DFT results

1. Si2CGe in No. 156: PW91 D(E) averaged from about 0.4 eV below to about 0.4 eV above EF 0.145 states/eV per atom
2. hexagonal Laves phase zirconium dialuminide, neutral Al vacancy (V_Al) (site 1 of 2), simulation box of 36 atoms: r2SCAN D(E) averaged from about 0.4 eV below to about 0.4 eV above EF 0.487 states/eV per atom
3. NbW3S7Se in No. 156, substitutional Sb impurity at the S site (Sb_S) (site 5 of 7), with 14.3% antimony: rev-vdW-DF2 D(E) averaged from about 0.4 eV below to about 0.4 eV above EF 0.357 states/eV per atom
4. ferrous selenide, sheet: r2SCAN (remark: doubtful) D(E) averaged from about 0.4 eV below to about 0.4 eV above EF 0.682 states/eV per atom
5. TiMoSe2Te2 in P3m1, As substituting for Te (next to 3 Ti), 1 in 8: rev-vdW-DF2 D(E) averaged from about 0.4 eV below to about 0.4 eV above EF 0.493 states/eV per atom
6. rock-salt lanthanum monoarsenide, neutral La vacancy (V_La), simulation box of 32 atoms: r2SCAN D(E) averaged from about 0.4 eV below to about 0.4 eV above EF 0.356 states/eV per atom
7. Si4Ge3C in No. 215, neutral Ge-on-C antisite (Ge_C), simulation box of 64 atoms: optB88-vdW D(E) averaged from about 0.4 eV below to about 0.4 eV above EF 0.066 states/eV per atom
8. In3Ag in No. 194: PW91 D(E) averaged from about 0.4 eV below to about 0.4 eV above EF 0.408 states/eV per atom
9. TlCu2Te2 in No. 139, substitutional Ni impurity at the Cu site (Ni_Cu), 1 out of 10: PBE D(E) averaged from about 0.4 eV below to about 0.4 eV above EF 0.419 states/eV per atom
10. D022 titanium trialuminide in No. 139, neutral Al vacancy (V_Al) (site 2 of 2), simulation box of 36 atoms: r2SCAN D(E) averaged from about 0.4 eV below to about 0.4 eV above EF 0.481 states/eV per atom
11. Co3Ti3Ge2Si in No. 143: rev-vdW-DF2 D(E) averaged from about 0.4 eV below to about 0.4 eV above EF 0.758 states/eV per atom
12. Mo3NbS4Se4 in No. 6, neutral S vacancy (V_S) (site 1 of 4), simulation box of 24 atoms: r²SCAN+D3(BJ) D(E) averaged from about 0.4 eV below to about 0.4 eV above EF 0.158 states/eV per atom